{"compound": "dissociation of adsorbed HCOOH into adsorbed COOH and H on Ru(101̄5) with 1.8 preadsorbed Cp ligands per nm²", "system": "1.69 nm² surface supercell", "method": "harmonic transition-state theory on optB88-vdW//rev-vdW-DF2", "remark": "the same calculation in rev-vdW-DF2 missed its lab check on clean surfaces' barriers; any barrier to entering the layer is left out; no saddle, as the path falls straight to the products", "decadic logarithm of the reactive sticking coefficient at 300 °C in the absence of blocking by the layer": 0.0}
{"compound": "aq. reaction producing CH₄ + SiF(OH)₂(ONH₂) from SiF(OH)₂(CH₃) + NH₂OH", "system": "1 mol dm⁻³ in pure water, undissociated forms, no explicit solvent", "method": "PBE0-D3(BJ)/SMD//B3LYP-D4", "remark": "checked against only a few measurements", "ΔG_rxn at 25 °C [kJ/mol]": -71.8}
{"compound": "α-cristobalite SiO₂(101) with a surface NH₂ density of 4.9 nm⁻²", "system": "band of the antisymmetric N-H stretch of weakly hydrogen-bonded NH2 bonded to Hf and Si (one mode per cell) at the reacting site after the step N-H* + HfCl4 → N-HfCl3* + HCl, 1.6 nm² supercell", "method": "DFT-PBEsol", "remark": "one of several forms of this termination; the product may have lower forms", "bond length averaged over the stretching bonds [Å]": 1.030}
{"compound": "amorphous In-Ga mixed oxide with a molar In-to-Ga ratio of 2:1", "system": "O atom (bonded to 1 In and 2 Ga; 2.73 Å from the defect) at an O vacancy holding one H (charge +1; as H on metal; the missing O was bonded to 1 In and 2 Ga; nearest metals Ga at 1.9 Å, Ga at 2.5 Å, In at 2.6 Å, In at 2.9 Å and Ga at 3.6 Å)", "method": "HSE06 on r2SCAN geometries", "remark": "such values missed their lab check; a learned potential made the glass", "C_Q(¹⁷O) [MHz]": 5.70}
{"compound": "gas-phase reaction GeCl₄ + CH₃SH → GeCl₃SCH₃ + HCl", "method": "r2SCAN-D4//ωB97X-D3(BJ)", "remark": "the same calculation in ωB97M-V missed its lab check on activation energies", "singlet TS enthalpy relative to isolated reactants (T = 298 K) [kJ/mol]": 73.4}
{"compound": "(111)-oriented rock-salt MgO/ZnO superlattice", "system": "(m, n) = (1, 1) cation planes, stress σ = 0, SG R3̄m, pc axes a ≤ b ≤ c", "method": "DFT-PBEsol", "remark": "the same calculation in PBEsol on the r2SCAN+rVV10 structure missed its lab check", "ion-clamped dielectric constant in the a direction": 4.03, "electronic dielectric constant ε_∞ along b": 4.03, "high-frequency relative permittivity parallel to the c axis": 4.03}
{"compound": "amorphous In-Zn mixed oxide with a molar In-to-Zn ratio of 2:1", "system": "O atom (bonded to 2 In and 1 Zn; to 3 In and 1 Zn without the defect; 3.45 Å from the defect) at an O vacancy holding two H (charge +2; as one H on metal and a hydroxyl; the missing O was bonded to 4 In; nearest metals In at 1.9 Å, In at 2.4 Å, In at 2.5 Å, In at 2.9 Å and Zn at 3.5 Å)", "method": "DFT-r2SCAN", "remark": "such values missed their lab check; a learned potential made the glass", "C_Q(¹⁷O) [MHz]": 3.60, "EFG asymmetry parameter η": 0.45}
{"compound": "NiSi₂ (nickel disilicide)", "space_group": "Fm3̄m", "system": "freestanding (111) thin film (t = 1.55 nm), slab of 15 atomic planes cleaved to leave Si 0.78 Å above the underlying Ni plane on each face, conduction along [12̄1] at 300 K", "method": "RPBE on rescaled r2SCAN geometries", "remark": "not checked against measurements", "ballistic Landauer conductance per unit width at μ − E_F = -0.2 eV [G₀/nm]": 7.90}